DFT results

Co1 Fe5 Ni5 Pt1 (space group Cm) was studied in r2SCAN (remark: doubtful: it includes the strain energy of another functional's geometry), where its formation energy from the elements equals -0.1 eV per atom. Au1 Pd4 Sc5 (space group P4/mmm) was studied in HSE06 (remark: doubtful: it includes the strain energy of another functional's geometry), where its formation energy from the elements equals -1.0 eV per atom.